Computed values

wurtzite AlN (P63mc, #186), (10-10) surface plane, film thickness 10.8 Å by PBEsol → electron affinity (EA) 3.0 eV; vs expt.: AlN (P63mc): electron affinity = 1.9 eV
ordered Sc0.5Ga0.5N (P3m1, #156), (11-20) surface plane, film thickness 10.1 Å by LDA → electron affinity (EA) 2.8 eV
O2Si (P21, #4), (100) surface plane, film thickness 4.3 Å by r2SCAN → electron affinity (EA) 2.4 eV; vs expt.: O2Si (phase not stated): electron affinity = 0.9 eV
AlO3Sc (R3c, #161), (11-20) surface plane, film thickness 10.1 Å by BLYP → electron affinity (EA) 2.5 eV
CdPbSeTe (R3m, #160), (11-20) surface plane, film thickness 8.5 Å by r2SCAN+rVV10 → electron affinity (EA) 3.8 eV
Sn3SSe5 (Cm), sheet, 1 layer by PBE+D3(BJ) (remark: doubtful) → electron affinity (EA) 5.1 eV
orthorhombic N2SiZn (Pna21, #33), (100) surface plane, film thickness 5.2 Å by PBEsol → electron affinity (EA) 3.3 eV
Bi2O2Se (I4/mmm, #139), (101) surface plane, film thickness 7.4 Å by PBEsol → electron affinity (EA) 3.1 eV
ordered Sc0.5In0.5N (I41/amd, #141), (001) surface plane, film thickness 9.1 Å by LDA → electron affinity (EA) 3.9 eV
MoSeTe (P63mc), sheet, 3 layers by LDA (remark: doubtful) → electron affinity (EA) 5.6 eV
Cd4ZnS3Se2 (Imm2), (100) surface, 4.1 Å film by PBEsol → electron affinity (EA) 3.8 eV
PdSSe (Pca21, #29), (010) surface plane, film thickness 11.4 Å by r2SCAN → electron affinity (EA) 4.4 eV